{"compound": "SnF₃I → SnF₂I + F (gas phase)", "method": "ωB97M-V//ωB97X-D3(BJ)", "remark": "not checked against measurements", "bond strength (BDE, 0 K) [eV]": 4.51}
{"compound": "gas-phase dissociation Hf(NEtMe)2 → Hf(NEtMe) + NEtMe", "method": "PBE0-D3(BJ)//ωB97X-D3(BJ)", "remark": "not checked against measurements", "bond strength (BDE, 0 K) [eV]": 3.68}
{"compound": "dissociation of gaseous ScCl₃(NH₃) into ScCl₃ and NH₃", "method": "PBE0-D3(BJ)//ωB97X-D3(BJ)", "remark": "not checked against measurements", "bond strength (BDE, 0 K) [eV]": 1.56}
{"compound": "gas-phase dissociation InMe2(OSiMe3) → InMe(OSiMe3) + CH3", "method": "B2GP-PLYP-D3(BJ)//ωB97X-D3(BJ)", "remark": "not checked against measurements", "bond strength (BDE, 0 K) [eV]": 2.56}
{"compound": "the gas-phase dissociation Nb(OH)2 → Nb(OH) + OH", "method": "B2GP-PLYP-D3(BJ)//ωB97X-D3(BJ)", "remark": "not checked against measurements", "bond strength (BDE, 0 K) [eV]": 5.67}
{"compound": "the gas-phase dissociation Se(CF3) → Se + CF3", "method": "CCSD(T)//ωB97X-D3(BJ)", "remark": "not checked against measurements", "bond strength (BDE, 0 K) [eV]": 2.58}
{"compound": "the gas-phase dissociation IrCl2(NH2) → IrCl(NH2) + Cl", "method": "B2GP-PLYP-D3(BJ)//ωB97X-D3(BJ)", "remark": "not checked against measurements; includes a large, rough spin-orbit shift; a ground state's spin is unsure; spin-contaminated", "bond strength (BDE, 0 K) [eV]": 3.34}
{"compound": "gas-phase dissociation AsH2Ph → AsH2 + Ph", "method": "PBE0-D3(BJ)//ωB97X-D3(BJ)", "remark": "not checked against measurements", "bond strength (BDE, 0 K) [eV]": 3.05}
{"compound": "SiH₂ClBr → SiH₂Br + Cl (gas phase)", "method": "CCSD(T)//ωB97X-D3(BJ)", "remark": "not checked against measurements", "bond strength (BDE, 0 K) [eV]": 4.65}
{"compound": "the gas-phase dissociation HfF2(OH)2 → HfF2(OH) + OH", "method": "B2GP-PLYP-D3(BJ)//ωB97X-D3(BJ)", "remark": "not checked against measurements", "bond strength (BDE, 0 K) [eV]": 5.76}
{"compound": "gas-phase dissociation Rh(MeCp)(CO)2 → Rh(MeCp)(CO) + CO", "method": "PBE0-D3(BJ)//ωB97X-D3(BJ)", "remark": "not checked against measurements; a ground state's spin is unsure", "bond strength (BDE, 0 K) [eV]": 2.40}
{"compound": "WSF₃ → WF₃ + S (gas phase)", "method": "r2SCAN-D4//ωB97X-D3(BJ)", "remark": "not checked against measurements; a ground state's spin is unsure", "bond strength (BDE, 0 K) [eV]": 5.27}